DFT results

With PBEsol, we obtain for ZnBe4Se2Te3 [I-4m2] an E<sub>f</sub> of -0.5 eV/atom. Calculations on ordered Mg<sub>0.5</sub>Hg<sub>0.5</sub>GeP<sub>2</sub> [I-4] with r2SCAN yield an E<sub>f</sub> of -0.2 eV/atom. With rVV10, we obtain for Sn<sub>3</sub>S<sub>2</sub>Se<sub>4</sub> [P3m1] an E<sub>f</sub> of -0.4 eV/atom. Calculations on AuCa2N [R3m, No. 160] with LDA yield an E<sub>f</sub> of -1.1 eV/atom. With HSE06, we obtain for ordered HgSe<sub>0.25</sub>Te<sub>0.75</sub> [P3m1] an E<sub>f</sub> of -0.3 eV/atom. Calculations on PtNiAl<sub>2</sub> [I-4m2] with LDA (remark: doubtful: it includes the strain energy of another functional's geometry) yield an E<sub>f</sub> of -0.8 eV/atom. Calculations on MgCd2Hg2O5 [P1] with r2SCAN yield an E<sub>f</sub> of -1.1 eV/atom. Calculations on InAl<sub>2</sub>B<sub>2</sub>As<sub>5</sub> [R3m] with r²SCAN+D3(BJ)-ATM+SOC (remark: doubtful: it includes the strain energy of another functional's geometry) yield an E<sub>f</sub> of -0.1 eV/atom.